Compound; Symmetry; System; Method; Remark; Result
scheelite-type LuVO4; I41/a; Ag substituting for V, 1 in 4; HSE06; -; theoretical HOMO-LUMO energy gap ΔE_HL 1.803 eV
CaCu2As2; Cmme; Zn substituting for Cu (5-fold site), 1 in 12; MACE-MPA-0 (machine-learned potential); -; energy of substitution 0.13 eV
CdZnSiGeAs4; I-4; -; r2SCAN; -; incompressibility 69 GPa
BaSe3; Cmcm, No. 63; P(Se) (5-fold site), 1 out of 24; PBEsol; doubtful: the moment doesn't fit the electron count, so bands are partly filled on this k-mesh; theoretical HOMO-LUMO energy gap ΔE_HL 0.000 eV
YIrGe (010); Pnma, No. 62; 6.4 Å thick film; PBEsol; -; work function φ 3.95 eV
MgZr3Rh4 (11-20); R-3m, No. 166; 11.4 Å thick film; vdW-DF-cx; -; work function φ 3.67 eV
Zr2TeSe; Pmc21; -; r2SCAN; -; incompressibility 93 GPa
Co2Pt5Ni5; C2/m; -; r2SCAN; -; "cell parameter a 11.30 angstrom; b-axis lattice constant 3.650 angstrom; unit cell dimension c 8.356 angstrom"